crystal	theory	remark	surface d-band centre of Cu, referenced to the Fermi energy [eV]
Cu(100) with Al in a quarter of its top layer	r²SCAN+rVV10	the added element's arrangement is assumed	-2.74
single pseudomorphic atomic layer of Cu on Rh(111)	PBEsol	the added element's arrangement is assumed	-2.11
single pseudomorphic atomic layer of Cu on Ru(0001)	r²SCAN+rVV10	the added element's arrangement is assumed	-2.45